Simulation summary

Within hybrid DFT (HSE06), the (11-20) surface plane of F6GeSr (space group R-3m) (t_film = 10.7 Å) is found to have a valence band maximum below the vacuum level of 11.05 eV.
Ba2Sr4MgIn intermetallic (space group P4mm) was studied in DFT (PBEsol), where its mean atomic volume equals 44.6 Å³/atom.
Within DFT (PBEsol), LaTa2SiGeC (space group P4mm) is found to have a mean atomic volume of 17.5 Å³/atom.
Substitutional Al on the Zn site in Ca2Cu4ZnGe3 (calcium copper zinc germanide) (space group P-4m2) (1 in every 4 substituted) was studied in DFT (r2SCAN), where its DOS near EF (about ±0.4 eV) equals 0.369 states/eV per atom.